Computed values

* monoclinic ZrO₂ (P2₁/c, monoclinic), chlorine–fluorine complex (Cl(O)–F(O)), charge -1, spin 1/2, on the O site with 3 Zr at a mean 2.09 Å and the O site with 3 Zr at a mean 2.09 Å, about C1 symmetry, nucleus: O with 4 Zr at 2.15 to 2.26 Å, 3.81 Å from the atom with the most spin: PBEsol on HSE06 geometries (remark: this charge is never the stable one) ¹⁷O hyperfine coupling (A_xx + A_yy + A_zz)/3 0.30 MHz, axial component of the ¹⁷O hyperfine tensor, (A∥ − A_iso)/2 -3.23 MHz, ¹⁷O C_Q -0.48 MHz, site spin magnetisation (Voronoi-cell integration) 0.035 electrons
* tetragonal ZrSiO₄ (I4₁/amd, tetragonal), aluminum–hydrogen complex (Al(Si)–Hᵢ), charge +1, spin 1/2, about C1 symmetry, nucleus: O with 1 Al at 1.81 Å and 2 Zr at 2.23 to 2.34 Å, with the most spin: r2SCAN on HSE06 geometries (remark: in a test radical the isotropic part was over 25% off the all-electron value) ¹⁷O hyperfine coupling (A_xx + A_yy + A_zz)/3 -83.1 MHz, axial component of the ¹⁷O hyperfine tensor, (A∥ − A_iso)/2 -104 MHz
* ordered Hf₀.₅Zr₀.₅O₂ (Pc, monoclinic), carbon–gallium complex (C(O)–Ga(Hf)), polar orthorhombic phase, Hf and Zr in alternate (001) planes, charge 0, spin 1/2, on the O site with 2 Hf and 1 Zr at a mean 2.11 Å, about C1 symmetry, nucleus: O with 2 Zr at 2.03 to 2.16 Å and 1 Hf at 2.07 Å, 2.7 Å from the atom with the most spin: DD-PBE0 on HSE06 geometries (remark: this charge is never the stable one) ¹⁷O hyperfine coupling (A_xx + A_yy + A_zz)/3 -12.0 MHz, axial component of the ¹⁷O hyperfine tensor, (A∥ − A_iso)/2 -4.89 MHz, ¹⁷O C_Q 1.46 MHz, site spin magnetisation (Voronoi-cell integration) 0.032 electrons
* hexagonal La₂O₃, zinc dopant on a lanthanum site (Zn(La)), charge +2, spin 3/2, about C3v symmetry, nucleus: O with 4 La at 2.29 to 2.47 Å, 4.93 Å from the atom with the most spin, mean of 3 alike: PBEsol on HSE06 geometries (remark: a lower, rearranged state exists; the ground state is unsure) ¹⁷O hyperfine coupling (A_xx + A_yy + A_zz)/3 -0.46 MHz, axial component of the ¹⁷O hyperfine tensor, (A∥ − A_iso)/2 -1.45 MHz, ¹⁷O C_Q -0.52 MHz, site spin magnetisation (Voronoi-cell integration) 0.032 electrons
* monoclinic HfO2 (P21/c), Nb on Hf's site next to interstitial N, charge -1, spin 1/2, about C1 symmetry, nucleus: O with 3 Hf at 2.14 to 2.24 Å and 1 Nb at 2.23 Å, 2.23 Å from the atom with the most spin: r2SCAN on HSE06 geometries (remark: this charge is never the stable one; in a test radical the isotropic part was over 25% off the all-electron value) ¹⁷O hyperfine coupling (A_xx + A_yy + A_zz)/3 -4.30 MHz, axial component of the ¹⁷O hyperfine tensor, (A∥ − A_iso)/2 -4.23 MHz
* argutite (GeO₂), silicon–vacancy complex (Si(Ge)–V(O)), charge +1, spin 1/2, about C2v symmetry, nucleus: O with 1 Si at 1.76 Å and 2 Ge at 1.91 to 1.98 Å, 3.37 Å from the atom with the most spin, mean of 4 alike: HSE06 (remark: this charge is never the stable one) ¹⁷O hyperfine coupling (A_xx + A_yy + A_zz)/3 -6.74 MHz, axial component of the ¹⁷O hyperfine tensor, (A∥ − A_iso)/2 -1.40 MHz, ¹⁷O C_Q 6.57 MHz, asymmetry parameter of the electric-field-gradient (EFG) tensor 0.20, site spin magnetisation (Voronoi-cell integration) 0.013 electrons, net s-electron spin within the atom's projector augmented-wave sphere 0.001 electrons
* β-Ga₂O₃, iron–germanium complex (Fe(Ga)–Ge(Ga)), charge +1, spin 5/2, on the Ga site with 4 O at a mean 1.84 Å and the Ga site with 6 O at a mean 2.00 Å, about C1 symmetry, nucleus: O with 3 Ga at 1.85 to 2.09 Å and 1 Fe at 2.10 Å, 2.1 Å from the atom with the most spin: DD-PBE0 on HSE06 geometries ¹⁷O hyperfine coupling (A_xx + A_yy + A_zz)/3 -9.68 MHz, axial component of the ¹⁷O hyperfine tensor, (A∥ − A_iso)/2 -2.62 MHz, ¹⁷O C_Q -2.76 MHz, site spin magnetisation (Voronoi-cell integration) 0.073 electrons
* α-quartz SiO2 (P3221), Hg on Si's site, charge +1, spin 3/2, about C1 symmetry, nucleus: O with 1 Si at 1.69 Å and 1 Hg at 1.98 Å, 2.99 Å from the atom with the most spin: HSE06 (remark: a lower, rearranged state exists; the ground state is unsure) ¹⁷O hyperfine coupling (A_xx + A_yy + A_zz)/3 -15.7 MHz, axial component of the ¹⁷O hyperfine tensor, (A∥ − A_iso)/2 -37.7 MHz, ¹⁷O C_Q -10.3 MHz, asymmetry parameter of the electric-field-gradient (EFG) tensor 0.78, site spin magnetisation (Voronoi-cell integration) 0.729 electrons, net s-electron spin within the atom's projector augmented-wave sphere 0.011 electrons
* cubic MgO (Fm-3m, cubic), titanium–vacancy complex (Ti(Mg)–V(Mg)), charge -1, spin 1/2, about Cs symmetry, nucleus: O with 6 Mg at 2.08 to 2.14 Å, 4.69 Å from the atom with the most spin, mean of 2 alike: DD-PBE0 on HSE06 geometries ¹⁷O hyperfine coupling (A_xx + A_yy + A_zz)/3 -0.36 MHz, axial component of the ¹⁷O hyperfine tensor, (A∥ − A_iso)/2 -0.16 MHz, ¹⁷O C_Q 0.29 MHz, site spin magnetisation (Voronoi-cell integration) 0.000 electrons
* α-Al₂O₃ (R-3c, rhombohedral), ruthenium dopant on an aluminum site (Ru(Al)), charge -2, spin 1/2, about C1 symmetry, nucleus: O with 3 Al at 1.75 to 1.90 Å and 1 Ru at 2.30 Å, 2.3 Å from the atom with the most spin: PBEsol on HSE06 geometries (remark: this charge is never the stable one) ¹⁷O hyperfine coupling (A_xx + A_yy + A_zz)/3 -115 MHz, axial component of the ¹⁷O hyperfine tensor, (A∥ − A_iso)/2 -14.0 MHz, ¹⁷O C_Q 2.08 MHz, site spin magnetisation (Voronoi-cell integration) 0.101 electrons
* rutile SnO2 (P42/mnm), Ni on Sn's site, charge -1, spin 3/2, about D2h symmetry, nucleus: O with 3 Sn at 2.06 to 2.07 Å, 4.65 Å from the atom with the most spin, mean of 2 alike: HSE06 (remark: the ground state is unsure) ¹⁷O hyperfine coupling (A_xx + A_yy + A_zz)/3 -1.95 MHz, axial component of the ¹⁷O hyperfine tensor, (A∥ − A_iso)/2 -0.55 MHz, ¹⁷O C_Q 6.67 MHz, asymmetry parameter of the electric-field-gradient (EFG) tensor 0.21, site spin magnetisation (Voronoi-cell integration) 0.008 electrons, net s-electron spin within the atom's projector augmented-wave sphere 0.001 electrons
* tetragonal HfSiO₄ (I4₁/amd, tetragonal), cobalt dopant on a hafnium site (Co(Hf)), charge 0, spin 5/2, about Cs symmetry, nucleus: O with 1 Si at 1.63 Å, 1 Co at 2.08 Å and 1 Hf at 2.25 Å, 2.08 Å from the atom with the most spin, mean of 2 alike: PBEsol on HSE06 geometries ¹⁷O hyperfine coupling (A_xx + A_yy + A_zz)/3 -18.3 MHz, axial component of the ¹⁷O hyperfine tensor, (A∥ − A_iso)/2 -2.76 MHz, ¹⁷O C_Q -3.84 MHz, site spin magnetisation (Voronoi-cell integration) 0.160 electrons